Calculations on gaseous Hf(NMe2)3(OAc)⁺ (doublet, cation of: (acetato)tris(dimethylamido)hafnium) with ωB97X-D3(BJ) yield a minimum N-Hf-O angle of 83 deg, a maximum bond angle θ(N-Hf-O) of 143 deg and a bond angle ∠(O–Hf–O) of 60 deg.